Computed values

crystal; symmetry; case; functional; remark; overall energy of reaction per atom etched [eV]
bulk crystalline Ga2O3; C2/m; etch reaction 1/2 Ga2O3(s) + 3 HCl(g) + pyridine(g) → GaCl3(py)(g) + 1.5 H2O(g) (py = pyridine); ωB97M-V//r2SCAN+rVV10; only r2SCAN+rVV10 has a lab check's verdict; -1.50
bulk crystalline LaF3; P-3c1; etch reaction LaF3(s) + NH3(g) → LaF3(NH3)(g); rev-vdW-DF2//r2SCAN+rVV10; only r2SCAN+rVV10 has a lab check's verdict; 3.02
F-covered monoclinic ZrO2(-111), 18.0 F atoms/nm²; -; reaction Zr* + 4 F* + 4 HNMe2(g) → Zr vacancy + Zr(NMe2)4(g) + 4 HF(g) at a top Zr atom (originally bonded to already come out onto the surface, 6.4 Å from its site, and has 6 F), in a rebuilt form of the surface, 1.33 nm² cell; rev-vdW-DF2//r2SCAN+rVV10; "r2SCAN+rVV10 missed its lab check on which materials etch; the surface has many rebuilt forms, and lower ones may exist; the surface is metastable, as it has a lower form"; 6.72
GaF3 (amorphous); -; reaction Ga* + 3 F* + 3 Sn(acac)2(g) → Ga vacancy + Ga(acac)3(g) + 3 SnF(acac)(g) at a top Ga atom (originally bonded to 5 F), 1.39 nm² cell; ωB97M-V//r2SCAN+rVV10; "r2SCAN+rVV10 missed its lab check on which materials etch; one site of one small amorphous model"; 1.17
fluorinated In2O3(111) surface of the bixbyite phase at a F coverage of 3.4 nm⁻²; -; reaction In* + 3 F* + 2 Sn(acac)2(g) → In vacancy + InF(acac)2(g) + 2 SnF(acac)(g) at a top In atom (originally bonded to 3 O and 3 F), 1.78 nm² cell; r2SCAN+rVV10; this method missed its lab check on which materials etch; 4.84
fluorinated alpha-Al2O3(0001), 10.2 F/nm²; -; reaction Al* + 3 F* + 2 H(Me2amd)(g) → Al vacancy + AlF(Me2amd)2(g) + 2 HF(g) (Me2amd = N,N'-dimethylacetamidinate) at a top Al atom (originally bonded to 3 F and 3 O), in a rebuilt form of the surface, 1.37 nm² cell; r2SCAN+rVV10; "this method missed its lab check on which materials etch; the starting site has a lower form; the surface has many rebuilt forms, and lower ones may exist"; 4.93
ZrF4 (β polymorph), (100) surface; -; reaction Zr* + 4 F* + H2(g) → Zr vacancy + ZrHF3(g) + HF(g) at a top Zr atom (originally bonded to 6 F), 1.54 nm² cell; ωB97M-V//r2SCAN+rVV10; r2SCAN+rVV10 missed its lab check on which materials etch; 5.60
F-covered monoclinic HfO2(-111), 18.3 F atoms/nm²; -; reaction Hf* + 4 F* + SiBr4(g) → Hf vacancy + HfF3Br(g) + SiFBr3(g) at a top Hf atom (originally bonded to already come out onto the surface, 6.3 Å from its site, and has 6 F), in a rebuilt form of the surface, 1.31 nm² cell; rev-vdW-DF2//r2SCAN+rVV10; "r2SCAN+rVV10 missed its lab check on which materials etch; the surface has many rebuilt forms, and lower ones may exist; the surface is metastable, as it has a lower form"; 1.98
(111) BaF2; -; reaction Ba* + 2 F* + 2 Hacac(g) → Ba vacancy + Ba(acac)2(g) + 2 HF(g) at a top Ba atom (originally bonded to 7 F), 1.48 nm² cell; RPBE//r2SCAN+rVV10; r2SCAN+rVV10 missed its lab check on which materials etch; 4.09
YF3(010); -; reaction Y* + 3 F* + H(Me2amd)(g) → Y vacancy + YF2(Me2amd)(g) + HF(g) (Me2amd = N,N'-dimethylacetamidinate) at a top Y atom (originally bonded to 8 F), 1.66 nm² cell; r2SCAN+rVV10; this method missed its lab check on which materials etch; 6.55
β-ZrF4(100); -; reaction Zr* + 4 F* + 3 CH3OH(g) → Zr vacancy + ZrF(OCH3)3(g) + 3 HF(g) at a top Zr atom (originally bonded to 6 F), 1.54 nm² cell; RPBE//r2SCAN+rVV10; r2SCAN+rVV10 missed its lab check on which materials etch; 2.14
α-AlF3(01-12) at the pentacoordinated surface site; -; reaction Al* + 3 F* + Sn(acac)2(g) → Al vacancy + AlF2(acac)(g) + SnF(acac)(g) at a top Al atom (originally bonded to 5 F), 1.92 nm² cell; rev-vdW-DF2//r2SCAN+rVV10; r2SCAN+rVV10 missed its lab check on which materials etch; 3.46